DFT results

bare molybdenum(110), reaction C5H13O2Si* + H2 → C5H14O2Si + H* at a full inhibitor layer of trimethoxy(propyl)silane (bound by Si(nPr)(OMe)3 → SiC5H13O2* + CH2O* + ½ H2; 2.0 per nm²), 1.54 nm² supercell | rev-vdW-DF2//r²SCAN+rVV10 (remark: r2SCAN+rVV10 missed its lab check on layers' densities and losses) | reaction energy before product desorption, relative to the separated reactants -0.48 eV | reaction energy between isolated reactants and isolated products 1.00 eV | energy required to desorb the gaseous product 1.48 eV
OH-terminated amorphous Al2O3 (7.2 OH nm⁻²), reaction O-H* + MoO2(acac)2 → O-MoO2(acac)* + Hacac (MoO2(acac)2 = bis(acetylacetonato)dioxomolybdenum) at a full inhibitor layer of bis(dimethylamino)dimethylsilane (bound by SiMe2(NMe2)2 + H* → SiC4H12N* + C2H7N; 1.8 per nm²), 1.11 nm² supercell | rev-vdW-DF2//r²SCAN+rVV10 (remark: not checked against measurements; one patch of a glass that a learned potential made; the slab has a lower form) | reaction energy before product desorption, relative to the separated reactants -1.04 eV | reaction energy between isolated reactants and isolated products -0.44 eV
bare amorphous HfO2 surface, reaction Ru(EtCp)2 → Ru(EtCp)* + EtCp* (Ru(EtCp)2 = bis(ethylcyclopentadienyl)ruthenium), 1.19 nm² supercell | optB88-vdW//r²SCAN+rVV10 (remark: not checked against measurements; one patch of a glass that a learned potential made) | ΔE, separated reactants → adsorbed products, annealed surface -0.84 eV
clean NiAl (110) facet, reaction Hf(MeCp)2Me(OMe) → C14H19HfO* + H* (by C-H scission; Hf(MeCp)2Me(OMe) = methoxo(methyl)bis(methylcyclopentadienyl)hafnium), 0.92 nm² supercell | r²SCAN+rVV10 (remark: not checked against measurements) | reaction energy before product desorption, relative to the separated reactants -1.07 eV
bare TiN(100), reaction [C5H8N]* + Ru(tmm)(CO)3 → [C5H8N]Ru(tmm)(CO)2* + CO (Ru(tmm)(CO)3 = tricarbonyl(trimethylenemethane)ruthenium) at a full inhibitor layer of pentanenitrile (bound by BuCN → C5H8N* + ½ H2; 2.8 per nm²), less one molecule per cell,, 1.78 nm² cell | rev-vdW-DF2//r²SCAN+rVV10 (remark: not checked against measurements) | reaction energy before product desorption, relative to the separated reactants 0.79 eV | reaction energy between isolated reactants and isolated products 0.57 eV
bare Ru(0001), reaction [C8H20NSi]* + Hf(NMe2)4 → NMe2* + [C8H20NSi]Hf(NMe2)3* (Hf(NMe2)4 = tetrakis(dimethylamido)hafnium) at a full inhibitor layer of butyl(dimethylamino)dimethylsilane (bound by SiMe2(nBu)(NMe2) → SiC8H20N* + ½ H2; 1.9 per nm²), less one molecule per cell,, 1.57 nm² cell | rev-vdW-DF2//r²SCAN+rVV10 (remark: not checked against measurements) | reaction energy before product desorption, relative to the separated reactants -0.30 eV
amorphous SiO2 with 4.1 OH per nm², reaction O-[C4H12NSi]* + Mo(NMe2)4 → O-Mo(NMe2)3* + [C4H12NSi]NMe2 (Mo(NMe2)4 = tetrakis(dimethylamido)molybdenum) at a full inhibitor layer of bis(dimethylamino)dimethylsilane (bound by SiMe2(NMe2)2 + H* → SiC4H12N* + C2H7N; 2.1 per nm²), 1.45 nm² cell | HSE06-D3(BJ)//r²SCAN+rVV10 (remark: not checked against measurements; its electronic state is in doubt; one patch of a glass that a learned potential made; the slab has a lower form) | reaction energy before product desorption, relative to the separated reactants 1.13 eV
clean C54-TiSi2(001), reaction Ru(PhEt)(Et-chd) → C16H21Ru* + H* (by C-H scission, with further changes of bonds; Ru(PhEt)(Et-chd) = (1-ethyl-1,4-cyclohexadiene)(ethylbenzene)ruthenium), 1.57 nm² supercell | optB88-vdW//r²SCAN+rVV10 (remark: not checked against measurements; other bonds change too; the slab has a lower form) | reaction energy before product desorption, relative to the separated reactants -2.91 eV
hexagonal-phase La2O3(0001) hydroxylated to 10.0 OH groups/nm², reaction O-H* + MoCl5 → O-MoCl4* + HCl, 1.20 nm² supercell | HSE06-D3(BJ)//r²SCAN+rVV10 (remark: not checked against measurements; the slab has a lower form; the surface has many forms, and lower ones may exist) | reaction energy before product desorption, relative to the separated reactants -3.42 eV | reaction energy between isolated reactants and isolated products -3.26 eV | energy required to desorb the gaseous product 0.16 eV
bare Pt(111), reaction MoO2(acac)2 → MoO(acac)2* + O* (MoO2(acac)2 = bis(acetylacetonato)dioxomolybdenum), 1.67 nm² cell | r²SCAN+rVV10 (remark: not checked against measurements) | reaction energy before product desorption, relative to the separated reactants -1.93 eV
a-Si3N4 with 4.3 NH2/nm² and 4.3 NH/nm², reaction [C6H5O]* + Ru(tmm)(CO)3 → [C6H5O]Ru(tmm)(CO)2* + CO (Ru(tmm)(CO)3 = tricarbonyl(trimethylenemethane)ruthenium) at a full inhibitor layer of phenol (bound by phenol → C6H5O* + H*; 1.7 per nm²), less one molecule per cell,, 1.16 nm² supercell | ωB97M-V//r²SCAN+rVV10 (remark: not checked against measurements; its edge-sharing tetrahedra may be unusually reactive; one patch of a glass that a learned potential made; the slab has a lower form) | reaction energy before product desorption, relative to the separated reactants 0.62 eV | reaction energy between isolated reactants and isolated products 0.92 eV
Si0.5Ge0.5(100)-2×1 surface with one hydrogen atom bonded to each end of every dimer, reaction Si-H* + Si3H8 → Si-SiH(SiH3)2* + H2, 1.22 nm² supercell | rev-vdW-DF2//r²SCAN+rVV10 (remark: not checked against measurements; one random arrangement of the alloy) | reaction energy before product desorption, relative to the separated reactants -0.59 eV | reaction energy between isolated reactants and isolated products -0.53 eV | energy required to desorb the gaseous product 0.06 eV
hydroxylated wurtzite ZnO(0001), with 5.6 bridging OH per nm², reaction [C6H6N]* + Hf(NMe2)4 → NMe2* + [C6H6N]Hf(NMe2)3 (Hf(NMe2)4 = tetrakis(dimethylamido)hafnium) at a full inhibitor layer of aniline (bound by aniline + OH* → C6H6N* + H2O; 4.9 per nm²), less one molecule per cell,, 1.44 nm² cell | optB88-vdW//r²SCAN+rVV10 (remark: not checked against measurements; a surface atom is drawn up, over an unknown barrier; other bonds change too; the polar slab has an unscreened field) | reaction energy between isolated reactants and isolated products 2.94 eV
amorphous WO3 with 4.1 OH per nm² (a model of tungsten's native oxide), carrying the product of O-H* + Ru(C6H6)(chd) → O-Ru(C6H6)(chd·H)*, reaction Ru(C6H6)(chd·H)* + H2 → RuH(C6H6)* + chd·H2, 1.46 nm² supercell | r²SCAN+rVV10 (remark: not checked against measurements; one patch of a glass that a learned potential made) | reaction energy between isolated reactants and isolated products 0.01 eV
bare Cu(111), reaction C8H18O3P* → C8H17* + HO3P* at a full inhibitor layer of octylphosphonic acid (bound by OctPO3H2 → PC8H18O3* + ½ H2; 5.4 per nm²), 1.48 nm² cell | rev-vdW-DF2//r²SCAN+rVV10 (remark: r2SCAN+rVV10 missed its lab check on layers' densities and losses; other bonds change too; the products may lie far above their lowest places) | ΔE_r (products adsorbed on the surface) 2.47 eV
bare tungsten(110), reaction Hf(NMe2)4 → C8H23HfN4* + H* (by C-H scission; Hf(NMe2)4 = tetrakis(dimethylamido)hafnium) at a full inhibitor layer of diethyl disulfide (bound by Et2S2 → 2 C2H5S*; 2.7 per nm²), 1.48 nm² supercell | rev-vdW-DF2//r²SCAN+rVV10 (remark: not checked against measurements; a product has no bond to the surface, and might desorb; the inhibitors move aside, over an unknown barrier) | reaction energy before product desorption, relative to the separated reactants 0.72 eV